Computed values

crystal  symmetry  system  method  remark  result
Q³ α-cristobalite SiO2(101) surface (4.9 SiOH nm⁻²)  -  band of the bend of CH bonded to two C and Ru (mixed with the C-C stretch of CH bonded to two C and Ru; wag of CH2 bonded to two C; the 2nd highest in wavenumber of 5 such; one mode per cell) at the reacting site after the step O-H* + Ru(EtCp)(dmpd) → O-Ru(EtCp)* + Hdmpd (dmpd = 2,4-dimethylpentadienyl), 1.6 nm² cell  DFT (PBEsol)  such values missed their lab check in r2SCAN+rVV10; the product may have lower forms  harmonic wavenumber 1290 cm-1
hydroxylated monoclinic HfO2(-111) slab carrying 2.3 bridging and 2.3 terminal OH groups per square nanometer  -  band of the torsion of OH bonded to Hf (one mode per cell) at the reacting site before the step O-H* + HfBr4 → O-HfBr3* + HBr, 1.3 nm² cell  r2SCAN+rVV10  such values missed their lab check in r2SCAN+rVV10  harmonic wavenumber 534 cm-1; harmonic wavenumber with D in place of H 403 cm-1
wurtzite GaN  P63mc  interstitial N, charge +1, Cs symmetry, local vibrational mode: the highest of 2, mainly a stretch of N-N  HSE06 at r2SCAN's lattice  -  harmonic wavenumber 1582 cm-1
bare silicon (001) surface with a 2×1 reconstruction  -  band of the Si-H stretch of SiH bonded to two Cl and Ge (one mode per cell) at the reacting site after the step SiH2Cl2(g) → SiHCl2* + H* (at neighbouring atoms of two dimers in one row (bare Ge and bare Ge)), 2.4 nm² cell  DFT (PBEsol)  the product may have lower forms  harmonic wavenumber 2156 cm-1